Computed values

Within DFT-LDA, AlPGeS in P3m1 is found to have a V/N of 21 Å³ per atom. Zr₈Pt₂AgAu in No. 139 was studied in EAM (force field) (remark: without LO-TO splitting), where its highest phonon wavenumber at q = 0 (without LO–TO splitting) equals 182 cm^-1. Cd₃Zn₂S₄Te in No. 44 was studied in PBEsol0, where its computed band gap equals 1.9 eV. Within SevenNet-0 (machine-learned potential), Al₅P₃O₃ in No. 25 is found to have a ΔEf of -1.5 eV atom⁻¹. Ca6ZrSe8 in Fm-3m (at 1 GPa) was studied in r²SCAN, where its lowest zone-center optical phonon frequency (negative if imaginary) equals 78.61 cm^-1, its mean electronic dielectric constant ε∞ equals 5.419, its mean long-wavelength refractive index equals 2.328 and its birefringence (ne − no) equals 0.000. Ni3Si in Pm-3m (-1% uniaxial strain along [110]) was studied in PET-OMAD-S (machine-learned potential), where its V/N equals 10 Å³ per atom. Within TASK, Mg3AuCu2 in P-3m1 is found to have a computed band gap of 0.0 eV. Within GGA-PBEsol, Lu₂CN₂O₂ in No. 194 is found to have a ΔEf of -2.2 eV atom⁻¹. Within MACE-MPA-0 (machine-learned potential), Ti₂CO in No. 123 is found to have a V/N of 10 Å³ per atom. Within SCAN, LaY₂Cd₃ in No. 164 (remark: doubtful: it includes the strain energy of another functional's geometry) is found to have a ΔEf of -0.5 eV atom⁻¹. Within PET-MAD-S 1.6 (machine-learned potential), Zr₃MoCN₃ in No. 38 is found to have a lowest zone-center optical phonon frequency (negative if imaginary) of 72.73 cm^-1. Within r²SCAN, LiScPtSn in F-43m (+3% biaxial strain in the (001) plane) is found to have an E_strained − E_unstrained of 13.71 meV per atom and a mean in-plane normal stress in the tension-positive convention of 4.297 GPa.